First-principles data

When MgCoIrSn [F-43m] (-1.5% biaxial strain in the (110) plane) is calculated with WC, the density of states within about 0.2 eV of the Fermi level is 0.516 states/eV per atom, the mean Fermi velocity is 3.379 10⁵ m/s, the spin polarisation near the Fermi level is 26.50 % and the largest spin moment on one atom is 0.225 μB.
When CrCoPt2 [P4/mmm] (+4.5% biaxial strain in the (001) plane, other dimensions held) is calculated with MGGAC, the density of states within about 0.2 eV of the Fermi level is 1.161 states/eV per atom, the spin polarisation near the Fermi level is -23.85 % and the largest spin moment on one atom is 3.266 μB.
We ran mBEEF on Sr2Pt3AuGa4 [P-4m2] (+2% biaxial strain parallel to (001), zero out-of-plane strain) and found that its density of states within about 0.2 eV of the Fermi level is 0.455 states/eV per atom.
When Ta5Mn4Fe [P4/mmm] (at 16 GPa) is calculated with PBEsol+SOC, the density of states within about 0.2 eV of the Fermi level is 0.405 states/eV per atom, the largest spin moment on one atom is 0.779 μB and the largest orbital moment on one atom, in size is 0.031 μB.